Within PBEsol on HSE06 geometries, Zr on Al's site next to interstitial N in wurtzite AlN (space group P63mc) (charge +1, spin 1/2, about C1 symmetry, nucleus: N with 4 Al at 1.86 to 1.90 Å, 3.73 Å from the atom with the most spin) is found to have an isotropic ¹⁴N hyperfine coupling a of 5.42 MHz, an axial ¹⁴N hyperfine coupling b (A∥ = a + 2b) of 1.83 MHz, a quadrupole coupling eQVzz/h of ¹⁴N of -0.44 MHz and a net spin on the atom (in its Voronoi cell) of 0.034 electrons. A hydroxyl's O at interstitial H (charge -1; with two electrons trapped on metals) in amorphous multicomponent oxide with In, Ga and Zn cations in a mole ratio of 3:2:1 was studied in HSE06 ΔSCF on r2SCAN geometries (remark: a learned potential made the glass; most sites may ionize in a larger cell; some sites aren't minima in HSE06; some sites include a lasting rearrangement of the glass; most sites are probably less stable than at charge +1), where its scatter (1σ) of the core-level O 1s binding-energy shift (over 32 sites) equals 0.52 eV. Within rev-vdW-DF2, the reaction (CH3)3CNH2* → (CH3)3CNH* + H* on Mo(110) precovered with 2.3 acac per nm² (1.75 nm² cell, acac: acetylacetonate) (remark: this method missed its lab check on clean surfaces' barriers; the layer has a lower arrangement that the search missed; the barrier may be too high, as the path starts above the reactants' lowest state) is found to have an activation barrier from the adsorbed reactant of 1.06 eV. a ferroelectric Pca2_1 HfO₂(001) film sandwiched between Ti-terminated TiN(111) electrodes under short-circuit conditions (8 cation planes thick, rock-salt TiN strained to fit the film, abrupt single-domain model, polarization counted from cubic fluorite, with 1/2 O added for each outermost cation at its top interface, polarized toward the top interface) was studied in PBEsol with a finer k-mesh on r2SCAN+rVV10 geometries (remark: the same calculation in HSE06 missed its lab check), where its electron barrier (interface that the polarization points away from) equals 0.92 eV, its electron barrier (interface that the polarization points toward) equals 0.77 eV, its hole barrier (interface that the polarization points away from) equals 3.45 eV and its hole barrier (interface that the polarization points toward) equals 3.60 eV.